First-principles data

non-crystalline In–Ga–Zn oxide with [In]:[Ga]:[Zn] = 3:1:2, Zn atom (bonded to 3 O; to 4 O without the defect; 2.37 Å from the defect) at an O vacancy (charge 0; the missing O was bonded to 1 In, 1 Ga and 2 Zn; nearest metals Ga at 1.8 Å, Zn at 1.9 Å, Zn at 2.4 Å, In at 2.5 Å and In at 3.4 Å); LAK on r2SCAN geometries (remark: such values missed their lab check; a learned potential made the glass); electric quadrupole interaction constant C_Q(⁶⁷Zn): 51.0 MHz
non-crystalline In–Ga–Zn oxide with [In]:[Ga]:[Zn] = 5:1:6, Zn atom (bonded to 4 O at 1.90 to 2.11 Å), defect-free, melt-quenched sample 4; r²SCAN (remark: such values missed their lab check; a learned potential made the glass); electric quadrupole interaction constant C_Q(⁶⁷Zn): 28.8 MHz; electric field gradient asymmetry parameter: 0.29
amorphous form of InGaZnO4, Zn atom (bonded to 4 O; 2.04 Å from the defect) at an O vacancy holding one H (charge -1; as H on metal; the missing O was bonded to 2 Ga and 2 Zn; nearest metals Zn at 2.0 Å, Ga at 2.0 Å, Zn at 2.0 Å, Ga at 2.4 Å and Zn at 3.3 Å); HSE06 on r2SCAN geometries (remark: such values missed their lab check; a learned potential made the glass; metals trap two of the electrons, and in HSE06 such forms are almost never as stable as charge +1); electric quadrupole interaction constant C_Q(⁶⁷Zn): 30.1 MHz
amorphous In-Zn oxide (In:Zn = 1:1), Zn atom (bonded to 4 O; 3.92 Å from the defect) at interstitial H (charge +1; as a hydroxyl; nearest metals Zn at 2.3 Å, Zn at 2.5 Å, In at 2.6 Å, Zn at 2.9 Å and In at 2.9 Å); r²SCAN (remark: such values missed their lab check; a learned potential made the glass); electric quadrupole interaction constant C_Q(⁶⁷Zn): 34.2 MHz; electric field gradient asymmetry parameter: 0.88
amorphous indium zinc oxide with an atomic In:Zn ratio of 1:3, Zn atom (bonded to 4 O at 1.89 to 2.03 Å), defect-free, melt-quenched sample 2; r²SCAN (remark: such values missed their lab check; a learned potential made the glass); electric quadrupole interaction constant C_Q(⁶⁷Zn): 17.9 MHz; electric field gradient asymmetry parameter: 0.67
non-crystalline In–Ga–Zn oxide with [In]:[Ga]:[Zn] = 1:1:2, Zn atom (bonded to 5 O; to 4 O without the defect; 2.44 Å from the defect) at interstitial H (charge -1; as a hydroxyl; nearest metals Zn at 2.4 Å, Zn at 2.5 Å, Zn at 2.6 Å, In at 2.8 Å and Zn at 3.1 Å); LAK on r2SCAN geometries (remark: such values missed their lab check; a learned potential made the glass; it may ionize in a larger cell; metals trap two of the electrons, and in HSE06 such forms are almost never as stable as charge +1); electric quadrupole interaction constant C_Q(⁶⁷Zn): -19.8 MHz
amorphous In-Ga-Zn oxide (In:Ga:Zn = 1:1:4), Zn atom (bonded to 6 O; 3.35 Å from the defect) at an O vacancy holding one H (charge +1; as H on metal; the missing O was bonded to 1 In and 3 Zn; nearest metals Zn at 1.9 Å, Zn at 1.9 Å, Zn at 1.9 Å, In at 2.4 Å and Zn at 3.4 Å); HSE06 on r2SCAN geometries (remark: such values missed their lab check; a learned potential made the glass); electric quadrupole interaction constant C_Q(⁶⁷Zn): 14.9 MHz
non-crystalline In–Ga–Zn oxide with [In]:[Ga]:[Zn] = 4:2:3, Zn atom (bonded to 4 O; 3.48 Å from the defect) at an O vacancy holding two H (charge +2; as one H on metal and a hydroxyl; the missing O was bonded to 3 In and 1 Zn; nearest metals In at 2.0 Å, Zn at 2.1 Å, In at 2.3 Å, In at 2.7 Å and Ga at 3.1 Å); r²SCAN (remark: such values missed their lab check; a learned potential made the glass); electric quadrupole interaction constant C_Q(⁶⁷Zn): 24.6 MHz; electric field gradient asymmetry parameter: 0.69
amorphous indium zinc oxide with an atomic In:Zn ratio of 1:5, Zn atom (bonded to 4 O; 2.51 Å from the defect) at interstitial H (charge -1; as a hydroxyl; nearest metals Zn at 2.4 Å, Zn at 2.5 Å, Zn at 2.5 Å, Zn at 2.5 Å and Zn at 2.6 Å); LAK on r2SCAN geometries (remark: such values missed their lab check; a learned potential made the glass; it may ionize in a larger cell; metals trap two of the electrons, and in HSE06 such forms are almost never as stable as charge +1); electric quadrupole interaction constant C_Q(⁶⁷Zn): -22.7 MHz
amorphous Ga-Zn oxide (Ga:Zn = 2:1), Zn atom (neighbours O at 1.92, 1.98 and 2.08 Å; H at 1.75 Å; nearest metal Zn at 2.95 Å; 1.75 Å from the defect) at an O vacancy holding one H (charge -1; as H on metal; the missing O was bonded to 2 Ga and 2 Zn; nearest metals Ga at 1.1 Å, Ga at 1.7 Å, Zn at 2.5 Å, Ga at 3.2 Å and Zn at 3.4 Å); HSE06 on r2SCAN geometries (remark: such values missed their lab check; a learned potential made the glass; metals trap two of the electrons, and in HSE06 such forms are almost never as stable as charge +1; includes a lasting rearrangement of the glass); electric quadrupole interaction constant C_Q(⁶⁷Zn): -21.7 MHz; electric field gradient asymmetry parameter: 0.78
non-crystalline In–Ga–Zn oxide with [In]:[Ga]:[Zn] = 1:3:6, Zn atom (bonded to 5 O at 1.94 to 2.20 Å), defect-free, melt-quenched sample 2; LAK on r2SCAN geometries (remark: such values missed their lab check; a learned potential made the glass; the sign means little, as η is near 1); electric quadrupole interaction constant C_Q(⁶⁷Zn): -8.8 MHz
amorphous gallium zinc oxide with an atomic Ga:Zn ratio of 1:2, Zn atom (bonded to 4 O at 1.94 to 2.02 Å) (the highest in coupling of 3 such), defect-free, melt-quenched sample 2; r2SCAN with semicore states (remark: such values missed their lab check; a learned potential made the glass); electric quadrupole interaction constant C_Q(⁶⁷Zn): 20.9 MHz
non-crystalline In–Ga–Zn oxide with [In]:[Ga]:[Zn] = 1:2:1, Zn atom (bonded to 4 O; 2.49 Å from the defect) at an O vacancy holding two H (charge +2; as one H on metal and a hydroxyl; the missing O was bonded to 1 In, 2 Ga and 1 Zn; nearest metals Zn at 1.8 Å, In at 2.0 Å, Ga at 2.4 Å, Ga at 2.8 Å and Ga at 3.2 Å); r²SCAN (remark: such values missed their lab check; a learned potential made the glass; includes a lasting rearrangement of the glass); electric quadrupole interaction constant C_Q(⁶⁷Zn): 14.0 MHz; electric field gradient asymmetry parameter: 0.19
non-crystalline In–Ga–Zn oxide with [In]:[Ga]:[Zn] = 5:1:3, Zn atom (neighbours O at 1.91, 1.98, 2.02 and 2.04 Å; nearest metal Zn at 2.99 Å; 3.75 Å from the defect) at interstitial H (charge +1; as a hydroxyl; nearest metals Zn at 2.4 Å, In at 2.5 Å, In at 2.8 Å, In at 3.0 Å and In at 3.1 Å); LAK on r2SCAN geometries (remark: such values missed their lab check; a learned potential made the glass); electric quadrupole interaction constant C_Q(⁶⁷Zn): 38.0 MHz; electric field gradient asymmetry parameter: 0.43
amorphous gallium zinc oxide with an atomic Ga:Zn ratio of 1:5, Zn atom (bonded to 4 O; 2.35 Å from the defect) at an O vacancy holding two H (charge +2; as one H on metal and a hydroxyl; the missing O was bonded to 2 Ga and 1 Zn; nearest metals Ga at 1.4 Å, Zn at 1.9 Å, Ga at 2.3 Å, Zn at 3.6 Å and Zn at 3.6 Å); LAK on r2SCAN geometries (remark: such values missed their lab check; a learned potential made the glass; includes a lasting rearrangement of the glass); electric quadrupole interaction constant C_Q(⁶⁷Zn): -16.8 MHz
non-crystalline In–Ga–Zn oxide with [In]:[Ga]:[Zn] = 2:1:1, Zn atom (bonded to 4 O at 1.92 to 2.06 Å), defect-free, melt-quenched sample 2; r2SCAN with semicore states (remark: such values missed their lab check; a learned potential made the glass); electric quadrupole interaction constant C_Q(⁶⁷Zn): -14.8 MHz